Computed values

crystal	symmetry	system	functional	remark	result
Pt1 Sn4	Ccce, No. 68	-	SevenNet-0 (machine-learned potential)	-	energy of formation -0.3 eV per atom
dhcp Al	-	(0001) biaxial strain, ε = +2%	DFT-r2SCAN	without LO-TO splitting	top optical phonon 350 cm⁻¹
Ge1 O4 Ti1	P-421m, No. 113	at the lattice parameters of SnGeO4	DFT-HSE06	-	calculated smallest direct gap 2.875 eV
SiSI2	C2/m	-	PET-OMAD-S (machine-learned potential)	doubtful: it includes the strain energy of another functional's geometry	energy of formation -0.1 eV per atom